DFT results

Within r2SCAN, Sc5Ag3 [P4/mmm] is found to have a calculated density of 5.37 g/cm3, an energy relative to competing phases of 25 meV per atom, a cohesion energy of 3.78 eV per atom and a N(E$_{F}$) of 0.68 per eV per atom. Within r2SCAN, the Cl$_\text{i}$ defect in UZrC$_{2}$ [R$\bar{3}$m] (remark: with one C atom pushed out of its site) is found to have a volume change on inserting one Cl atom of 18.6 Å3.